Computed values

Compound & Space group & System & Functional & Remark & Result \\
\hline
Mg2 Pb3 & R-3m, #166 & - & hybrid DFT (HSE06) & without LO-TO splitting & highest Γ-point phonon frequency 198 1/cm \\
O4 Si1 Sn1 & I-4, #82 & +1.5% isotropic strain within the (001) plane & DD-r2SCANH & - & theoretical bandgap 7.80 eV \\
BeHg2Se3 & Cmc21 & - & HISS & - & m_e* 0.12 m_0 \\
B1 Ga1 N1 P1 & P3m1, #156 & -3% isotropic strain within the (10-10) plane & PBEsol on HSE06 bands+SOC & - & isotropically averaged electron mobility μ_e at 300 K 964.9 cm²/Vs; average electron mobility in the strained plane at 300 K 981.5 cm²/Vs; out-of-plane electron mobility at 300 K under in-plane strain 931.5 cm²/Vs; orientation-averaged mobility of holes at 300 K 309.4 cm²/Vs; average hole mobility in the strained plane at 300 K 349.6 cm²/Vs; hole mobility perpendicular to the strained plane at 300 K 229.0 cm²/Vs \\
Mn4 Sc1 Zr1 & F-43m, #216 & - & DFT (LDA) & - & magnetization M 0.24 μB/atom \\
Pd1 Ru1 & P-3m1, #164 & - & r2SCAN+rVV10 & - & theoretical bandgap 0.00 eV \\
C1 In4 N2 O1 & I-42m, #121 & - & BEEF-vdW & - & volume 16.8 Å^3/atom \\
NiV & Pm-3m & - & DFT (PBEsol) & doubtful: the cell is unstable against strain in DFT & C11 152.9 GPa; C12 228.9 GPa; C44 79.57 GPa \\